Compound & Space group & System & Method & Remark & QTAIM charge of the Ba atom with the defect in the 0 charge state [e] & QTAIM charge of the Ba atom with the defect in the -1 charge state [e] & QTAIM charge of the Ba atom with the defect in the -3 charge state [e] \\
\hline
2H-MoS₂ & #194 & barium-for-molybdenum substitution & r²SCAN+rVV10 & this charge state isn't settled & 1.21 & 1.18 & 1.09 \\